crystal, system, functional, remark, result
"hydroxylated α-Al2O3(0001), with 15.3 bridging OH per nm²", "surface Al atom (bonded to 5 O; 1.4 Å below the adsorbate-free surface's top heavy atom) beside the adsorbed product of the step O-H* + MoF6 → O-MoF5* + HF, coverage 0.73 per nm²", r²SCAN ΔSCF on r²SCAN+rVV10 geometries, "its lab check passed, but had no case like this; its calibration, in a metal, may not carry over; the product may have lower forms", "Al 2p3/2 BE (vs. E_vac of the adsorbate-free surface, one-point calibration to experiment) 78.09 eV"
pristine Al(111), "surface Al atom (bonded to 8 Al, and to O of the adsorbate; 0.3 Å above the adsorbate-free surface's top heavy atom) beside intact adsorbed acetylacetone (enol), coverage 0.91 × 10¹⁴ cm⁻²", r²SCAN ΔSCF on r²SCAN+rVV10 geometries, "its lab check passed, but had no case like this", "Fermi-referenced Al 2p3/2 XPS binding energy calibrated to a single measured peak 72.95 eV; Al 2p3/2 binding energy shift relative to the substrate peak 0.30 eV; initial-state contribution to the Al 2p3/2 core-level shift relative to the substrate peak 0.15 eV; Al 2p3/2 XPS shift due to final-state effects, measured from the substrate's own peak 0.15 eV"
clean (110) surface of RuAl, "surface Al atom (bonded to 6 Ru and 4 Al, and to Ta of the adsorbate; level with the adsorbate-free surface's top heavy atom) beside intact adsorbed TaF5, coverage 1.00 × 10¹⁴ cm⁻²", PBEsol ΔSCF on r²SCAN+rVV10 geometries, "its lab check passed, but had no case like this; its calibration, in a metal, may not carry over", Fermi-referenced Al 2p3/2 XPS binding energy calibrated to a single measured peak 71.89 eV
bare AlN(10-10), "Al atom (in C2H6Al; bonded to 2 C, and to 2 N of the surface) of reacted AlMe3 (split into C2H6Al (on Al and N) and CH3 (on Al)), coverage 1.08 per nm²", r²SCAN ΔSCF on r²SCAN+rVV10 geometries, "its lab check passed, but had no case like this; its calibration, in a metal, may not carry over; other products may be lower", "Al 2p3/2 BE (vs. E_vac of the adsorbate-free surface, one-point calibration to experiment) 78.57 eV"
α-cristobalite SiO2(101) surface with 4.9 single silanol groups per nm², "Al atom (bonded to F and 2 C, and to O of the surface) of intact adsorbed AlMe2F, coverage 0.61 × 10¹⁴ cm⁻²", PBEsol ΔSCF on r²SCAN+rVV10 geometries, "its lab check passed, but had no case like this; its calibration, in a metal, may not carry over", "Al 2p3/2 BE (vs. E_vac of the adsorbate-free surface, one-point calibration to experiment) 79.19 eV"
clean (110) surface of NiAl, "surface Al atom (bonded to 6 Ni and 4 Al, and to O of the adsorbate; 0.1 Å above the adsorbate-free surface's top heavy atom) beside intact adsorbed NO, coverage 1.08 × 10¹⁴ cm⁻²", r²SCAN ΔSCF on r²SCAN+rVV10 geometries, "its lab check passed, but had no case like this; its calibration, in a metal, may not carry over", Fermi-referenced Al 2p3/2 XPS binding energy calibrated to a single measured peak 73.06 eV